Relaxed structures from a DFT study of these cases:
- Ir in place of one Si atom in the top plane of the Si-terminated hexagonal MoSi2(10-11) surface
- Ir in place of one Si atom 0.6 Å below the Si-terminated hexagonal MoSi2(10-11) surface
- Ir in place of one Si atom 2.7 Å below the Si-terminated hexagonal MoSi2(10-11) surface
- Ir in place of one Si atom 4.5 Å below the Si-terminated hexagonal MoSi2(10-11) surface

They can include metastable forms, forms that only their symmetry keeps from distorting, and reference structures, such as a clean host or a free molecule. Many lattices were held, and may come from another functional. Learned potentials proposed many of the starting structures, and made any amorphous part.

A slab (1 Ir, 18 Mo and 39 Si atoms), relaxed in rev-vdW-DF2 with the first 18 atoms held:
58
Lattice="8.0505 0 0 -2.6412 8.8361 0 0 0 23.8" pbc="T T F"
Si 4.406 2.539 5.5
Si 6.859 3.272 5.518
Si 3.085 6.957 5.5
Si 5.538 7.69 5.518
Si 1.932 0.578 6.096
Si 0.611 4.996 6.096
Mo 4.406 0.114 6.648
Si 6.879 0.835 6.639
Mo 3.085 4.532 6.648
Si 5.559 5.253 6.639
Mo 0.622 2.592 7.217
Mo -0.699 7.01 7.217
Si 3.085 2.107 7.795
Mo 5.548 2.862 7.786
Si 1.764 6.525 7.795
Mo 4.228 7.28 7.786
Si 0.632 0.189 8.338
Si -0.689 4.607 8.338
Si 5.498 0.483 8.892
Si 1.746 4.174 8.878
Si 4.173 4.899 8.896
Si 0.427 8.593 8.87
Si 7.312 2.182 9.505
Si 5.987 6.602 9.502
Mo 1.735 1.718 10.073
Si 4.198 2.443 10.05
Mo 0.405 6.137 10.066
Si 2.879 6.862 10.054
Mo 5.977 4.202 10.6
Mo 4.652 8.622 10.613
Mo 4.176 0.038 11.18
Si 0.411 3.705 11.222
Mo 2.859 4.475 11.207
Si -0.923 8.129 11.21
Si 5.942 1.772 11.735
Si 4.638 6.185 11.746
Si 0.318 1.338 12.344
Si -0.979 5.778 12.3
Si 2.765 2.12 12.401
Si 1.515 6.511 12.393
Si 4.575 3.801 13.068
Si 3.292 8.268 13.057
Mo -0.993 3.329 13.314
Mo 5.74 7.708 13.363
Si 0.119 8.5 13.525
Si 1.475 4.068 13.642
Mo 4.558 1.36 14.03
Mo 3.338 5.809 14.13
Mo 1.369 1.686 14.547
Mo 0.092 6.081 14.516
Si 5.788 5.297 14.742
Si 7 1.107 14.97
Si 1.86 7.782 15.161
Si 3.168 3.346 15.308
Si 4.516 7.585 15.71
Si -1.185 8.077 15.73
Ir -0.603 3.673 15.82
Si 5.393 2.709 16.12

A slab (1 Ir, 18 Mo and 39 Si atoms), relaxed in rev-vdW-DF2 with the first 18 atoms held:
58
Lattice="8.0505 0 0 -2.6412 8.8361 0 0 0 23.8" pbc="T T F"
Si 4.406 2.539 5.5
Si 6.859 3.272 5.518
Si 3.085 6.957 5.5
Si 5.538 7.69 5.518
Si 1.932 0.578 6.096
Si 0.611 4.996 6.096
Mo 4.406 0.114 6.648
Si 6.879 0.835 6.639
Mo 3.085 4.532 6.648
Si 5.559 5.253 6.639
Mo 0.622 2.592 7.217
Mo -0.699 7.01 7.217
Si 3.085 2.107 7.795
Mo 5.548 2.862 7.786
Si 1.764 6.525 7.795
Mo 4.228 7.28 7.786
Si 0.632 0.189 8.338
Si -0.689 4.607 8.338
Si 5.498 0.48 8.893
Si 1.748 4.175 8.874
Si 4.176 4.897 8.896
Si 0.428 8.591 8.873
Si 7.309 2.182 9.501
Si 5.989 6.603 9.498
Si 4.203 2.443 10.05
Mo 1.732 1.716 10.069
Mo 0.408 6.136 10.07
Si 2.882 6.86 10.052
Mo 5.983 4.209 10.602
Mo 4.654 8.625 10.607
Mo 4.181 0.041 11.19
Si 0.406 3.704 11.214
Mo 2.863 4.464 11.194
Si -0.92 8.127 11.206
Si 5.951 1.771 11.746
Si 4.642 6.189 11.742
Si 0.333 1.339 12.321
Si -0.977 5.778 12.308
Si 2.8 2.103 12.385
Si 1.51 6.501 12.396
Si 3.276 8.251 13.042
Si 4.595 3.807 13.054
Mo -0.99 3.325 13.339
Mo -2.311 7.741 13.358
Si 0.144 8.465 13.524
Si 1.471 4.071 13.579
Mo 4.573 1.371 14.073
Mo 3.347 5.791 14.104
Mo 1.398 1.672 14.54
Mo 0.097 6.029 14.527
Si 5.792 5.347 14.752
Si 7.062 0.937 14.861
Si 3.194 3.385 15.244
Si 1.881 7.76 15.181
Si 4.514 7.502 15.741
Si -1.185 8.027 15.732
Si 5.78 2.945 15.761
Ir -0.032 3.492 15.837

A slab (1 Ir, 18 Mo and 39 Si atoms), relaxed in rev-vdW-DF2 with the first 18 atoms held:
58
Lattice="8.0505 0 0 -2.6412 8.8361 0 0 0 23.8" pbc="T T F"
Si 4.406 2.539 5.5
Si 6.859 3.272 5.518
Si 3.085 6.957 5.5
Si 5.538 7.69 5.518
Si 1.932 0.578 6.096
Si 0.611 4.996 6.096
Mo 4.406 0.114 6.648
Si 6.879 0.835 6.639
Mo 3.085 4.532 6.648
Si 5.559 5.253 6.639
Mo 0.622 2.592 7.217
Mo -0.699 7.01 7.217
Si 3.085 2.107 7.795
Mo 5.548 2.862 7.786
Si 1.764 6.525 7.795
Mo 4.228 7.28 7.786
Si 0.632 0.189 8.338
Si -0.689 4.607 8.338
Si 5.494 0.483 8.89
Si 1.751 4.172 8.89
Si 4.178 4.895 8.898
Si 0.427 8.595 8.863
Si 7.312 2.18 9.496
Si 5.987 6.596 9.496
Si 2.879 6.858 10.047
Mo 1.737 1.728 10.083
Si 4.2 2.448 10.057
Mo 0.404 6.13 10.071
Mo 5.979 4.204 10.612
Mo 4.66 8.625 10.592
Mo 4.175 0.033 11.159
Si 0.388 3.707 11.221
Mo 2.868 4.479 11.244
Si -0.923 8.121 11.198
Si 5.955 1.78 11.715
Si 4.669 6.184 11.733
Si 0.329 1.339 12.33
Si -0.967 5.76 12.326
Si 2.783 2.118 12.421
Si 1.49 6.5 12.391
Si 3.295 8.214 12.954
Si 4.574 3.784 13.16
Mo -0.99 3.315 13.369
Mo 5.729 7.739 13.356
Si 1.484 4.046 13.545
Si 0.111 8.49 13.489
Mo 4.604 1.293 13.965
Mo 3.322 5.898 14.135
Mo 0.103 6.123 14.548
Mo 1.383 1.64 14.565
Si 7.024 0.951 14.731
Si 5.766 5.406 14.676
Si 1.89 7.829 15.11
Si 3.578 2.578 15.687
Si -0.06 3.649 15.682
Si 4.562 7.539 15.734
Si -1.168 8.09 15.735
Ir 2.145 4.291 15.843

A slab (1 Ir, 18 Mo and 39 Si atoms), relaxed in rev-vdW-DF2 with the first 18 atoms held:
58
Lattice="8.0505 0 0 -2.6412 8.8361 0 0 0 23.8" pbc="T T F"
Si 4.406 2.539 5.5
Si 6.859 3.272 5.518
Si 3.085 6.957 5.5
Si 5.538 7.69 5.518
Si 1.932 0.578 6.096
Si 0.611 4.996 6.096
Mo 4.406 0.114 6.648
Si 6.879 0.835 6.639
Mo 3.085 4.532 6.648
Si 5.559 5.253 6.639
Mo 0.622 2.592 7.217
Mo -0.699 7.01 7.217
Si 3.085 2.107 7.795
Mo 5.548 2.862 7.786
Si 1.764 6.525 7.795
Mo 4.228 7.28 7.786
Si 0.632 0.189 8.338
Si -0.689 4.607 8.338
Si 5.499 0.482 8.894
Si 1.748 4.171 8.879
Si 4.184 4.895 8.894
Si 0.43 8.595 8.868
Si 7.306 2.186 9.505
Si 5.994 6.601 9.496
Si 4.21 2.446 10.05
Si 2.886 6.859 10.045
Mo 1.724 1.72 10.067
Mo 0.418 6.133 10.077
Mo 5.991 4.213 10.612
Mo 4.657 8.628 10.609
Mo 4.192 0.047 11.177
Si 0.39 3.712 11.228
Mo 2.876 4.45 11.211
Si -0.913 8.127 11.198
Si 4.653 6.188 11.742
Si 5.954 1.802 11.759
Si 0.33 1.348 12.316
Si -0.97 5.767 12.326
Si 2.811 2.081 12.365
Si 1.497 6.519 12.388
Si 3.286 8.257 13.015
Si 4.57 3.799 13.125
Mo -2.303 7.756 13.346
Mo -0.977 3.327 13.425
Si 1.54 4.055 13.516
Si 0.147 8.455 13.503
Mo 4.564 1.344 14.045
Mo 3.329 5.857 14.024
Mo 1.412 1.641 14.532
Mo 0.116 6.066 14.544
Si 7.047 0.984 14.791
Si 5.766 5.336 14.802
Si 1.908 7.798 15.164
Ir 3.217 3.438 15.355
Si 4.526 7.51 15.687
Si -1.177 8.045 15.721
Si 5.539 3.03 15.776
Si 0.526 3.713 15.756

A slab (1 Ir, 18 Mo and 39 Si atoms), relaxed in rev-vdW-DF2 with the first 18 atoms held:
58
Lattice="8.0505 0 0 -2.6412 8.8361 0 0 0 23.8" pbc="T T F"
Si 4.406 2.539 5.5
Si 6.859 3.272 5.518
Si 3.085 6.957 5.5
Si 5.538 7.69 5.518
Si 1.932 0.578 6.096
Si 0.611 4.996 6.096
Mo 4.406 0.114 6.648
Si 6.879 0.835 6.639
Mo 3.085 4.532 6.648
Si 5.559 5.253 6.639
Mo 0.622 2.592 7.217
Mo -0.699 7.01 7.217
Si 3.085 2.107 7.795
Mo 5.548 2.862 7.786
Si 1.764 6.525 7.795
Mo 4.228 7.28 7.786
Si 0.632 0.189 8.338
Si -0.689 4.607 8.338
Si 5.499 0.484 8.895
Si 1.747 4.17 8.88
Si 4.179 4.896 8.898
Si 0.429 8.595 8.868
Si 7.31 2.19 9.507
Si 5.992 6.6 9.495
Si 2.884 6.859 10.047
Mo 1.726 1.719 10.071
Si 4.206 2.445 10.051
Mo 0.416 6.134 10.077
Mo 5.988 4.215 10.601
Mo 4.655 8.626 10.609
Mo 4.185 0.043 11.176
Si 0.402 3.717 11.242
Mo 2.87 4.455 11.21
Si -0.916 8.125 11.202
Si 5.948 1.79 11.741
Si 4.65 6.189 11.744
Si 0.336 1.352 12.32
Si -0.977 5.764 12.327
Si 2.797 2.094 12.377
Si 1.482 6.503 12.395
Si 3.28 8.248 13.005
Si 4.554 3.802 13.109
Mo 7.052 3.319 13.384
Mo -2.308 7.758 13.353
Si 0.142 8.458 13.505
Si 1.517 4.055 13.636
Mo 4.574 1.339 14.04
Mo 3.317 5.862 14.03
Mo 1.423 1.659 14.555
Mo 0.085 6.061 14.552
Si 7.061 0.972 14.759
Si 5.734 5.333 14.802
Si 1.895 7.791 15.153
Ir 3.34 3.409 15.331
Si 4.511 7.51 15.694
Si -1.183 8.054 15.731
Si 5.67 3.012 15.8
Si 0.107 3.6 15.783

A slab (1 Ir, 18 Mo and 39 Si atoms), relaxed in rev-vdW-DF2 with the first 18 atoms held:
58
Lattice="8.0505 0 0 -2.6412 8.8361 0 0 0 23.8" pbc="T T F"
Si 4.406 2.539 5.5
Si 6.859 3.272 5.518
Si 3.085 6.957 5.5
Si 5.538 7.69 5.518
Si 1.932 0.578 6.096
Si 0.611 4.996 6.096
Mo 4.406 0.114 6.648
Si 6.879 0.835 6.639
Mo 3.085 4.532 6.648
Si 5.559 5.253 6.639
Mo 0.622 2.592 7.217
Mo -0.699 7.01 7.217
Si 3.085 2.107 7.795
Mo 5.548 2.862 7.786
Si 1.764 6.525 7.795
Mo 4.228 7.28 7.786
Si 0.632 0.189 8.338
Si -0.689 4.607 8.338
Si 5.494 0.477 8.889
Si 1.746 4.171 8.867
Si 4.172 4.897 8.899
Si 0.426 8.594 8.862
Si 7.286 2.176 9.529
Si 5.976 6.584 9.513
Si 2.88 6.856 10.049
Mo 1.722 1.72 10.056
Si 4.215 2.433 10.064
Mo 0.416 6.133 10.075
Mo 5.967 4.206 10.609
Mo 4.658 8.614 10.625
Mo 4.128 0.062 11.167
Si 0.384 3.709 11.203
Mo 2.852 4.458 11.181
Si -0.913 8.107 11.194
Si 5.947 1.679 11.825
Si 4.562 6.251 11.796
Si 0.332 1.336 12.321
Si -0.949 5.759 12.305
Si 2.774 2.127 12.376
Si 1.555 6.582 12.425
Si 4.581 3.821 13.024
Ir 3.362 8.297 13.208
Mo 7.041 3.323 13.371
Mo -2.185 7.682 13.381
Si 1.438 4.07 13.499
Si 0.176 8.512 13.478
Mo 4.5 1.473 14.148
Mo 3.273 5.712 14.088
Mo 1.405 1.666 14.525
Mo 0.072 6.066 14.563
Si 7.047 1.074 14.831
Si 5.75 5.318 14.789
Si 3.157 3.425 15.164
Si 1.829 7.818 15.157
Si 4.355 7.572 15.567
Si 0.137 3.625 15.745
Si -1.188 8.102 15.698
Si 5.815 3.068 15.768

A slab (1 Ir, 18 Mo and 39 Si atoms), relaxed in rev-vdW-DF2 with the first 18 atoms held:
58
Lattice="8.0505 0 0 -2.6412 8.8361 0 0 0 23.8" pbc="T T F"
Si 4.406 2.539 5.5
Si 6.859 3.272 5.518
Si 3.085 6.957 5.5
Si 5.538 7.69 5.518
Si 1.932 0.578 6.096
Si 0.611 4.996 6.096
Mo 4.406 0.114 6.648
Si 6.879 0.835 6.639
Mo 3.085 4.532 6.648
Si 5.559 5.253 6.639
Mo 0.622 2.592 7.217
Mo -0.699 7.01 7.217
Si 3.085 2.107 7.795
Mo 5.548 2.862 7.786
Si 1.764 6.525 7.795
Mo 4.228 7.28 7.786
Si 0.632 0.189 8.338
Si -0.689 4.607 8.338
Si 5.514 0.482 8.894
Si 1.691 4.157 8.944
Si 4.14 4.907 8.883
Si 0.437 8.591 8.85
Si 7.338 2.201 9.539
Si 5.968 6.597 9.498
Si 4.222 2.411 10.04
Mo 0.399 6.184 10.045
Si 2.885 6.862 10.047
Mo 1.801 1.668 10.065
Mo 5.871 4.21 10.601
Mo 4.646 8.621 10.628
Mo 4.162 0.026 11.189
Ir 0.379 3.666 11.228
Mo 2.923 4.47 11.192
Si -0.935 8.104 11.227
Si 4.653 6.2 11.738
Si 5.937 1.749 11.757
Si 0.309 1.396 12.314
Si -0.942 5.687 12.307
Si 2.769 2.063 12.397
Si 1.468 6.494 12.383
Si 4.525 3.792 13.044
Si 3.244 8.215 13.033
Mo 6.918 3.274 13.44
Mo 5.699 7.711 13.387
Si 1.391 4.026 13.491
Si 0.112 8.446 13.547
Mo 4.57 1.347 14.102
Mo 3.244 5.763 14.064
Mo 1.377 1.598 14.549
Mo 0.073 6.042 14.556
Si 7.034 0.894 14.79
Si 5.726 5.314 14.772
Si 3.153 3.326 15.157
Si 1.877 7.745 15.183
Si 0.087 3.593 15.744
Si 4.468 7.448 15.743
Si 5.752 3.037 15.806
Si -1.219 7.999 15.769
